isolated C atom on unsupported monolayer WSe₂ (1H phase) with one upper-surface Se vacancy, permeation TS; r²SCAN+rVV10 (remark: bonds of the sheet break open); out-of-plane height above the sheet mid-plane -1.45 Å; C Bader charge -0.75 e; μ_C (PAW sphere) 0.00 μ_B; minimum interatomic distance d_min between guest carbon and the sheet's selenium 1.89 Å; minimum interatomic distance d_min between guest carbon and the sheet's tungsten 1.94 Å; maximum atomic displacement Δr_max within the membrane 0.68 Å
one yttrium atom on an unsupported 1H-phase MoTe₂ monolayer with one tellurium vacancy on the upper side, TS for passing through the sheet; r²SCAN+rVV10 (remark: the highest hop lies on one face, not in the crossing); out-of-plane position relative to the sheet center plane -3.78 Å; Bader charge on the Y atom 1.59 e; Hirshfeld spin moment of Y 0.02 μ_B; total spin moment of the cell 1 μ_B; nearest-neighbor Y–Te distance 2.69 Å; distortion energy of the sheet 3.84 eV
single Cs atom on freestanding monolayer 1H-WSe₂ with an O_Se substitutional defect in the upper face, as adsorbed, bottom-side approach; r²SCAN+rVV10 (remark: this method missed its lab check); out-of-plane position relative to the sheet center plane -4.60 Å
isolated C atom on unsupported monolayer MoS₂ (1H phase) with one upper-surface S vacancy, landing site when arriving from above; r²SCAN+rVV10; out-of-plane height above the sheet mid-plane 0.82 Å; C Bader charge -0.85 e; μ_C (PAW sphere) 0.00 μ_B; minimum interatomic distance d_min between guest carbon and the sheet's molybdenum 2.02 Å; maximum atomic displacement Δr_max within the membrane 0.06 Å; M_tot (spin) 0.00 μ_B